Computed values

Formula	Space group	Case	Method	Remark	Result
orthorhombic Ni2GeSi	#31	-	PET-OMat-S (machine-learned potential)	without LO-TO splitting	top zone-centre optical mode 384 cm^-1
AlAs	-	(10-10)-oriented slab, ~14 Å thick	HSE06@PBE	-	computed bandgap energy 2.14 eV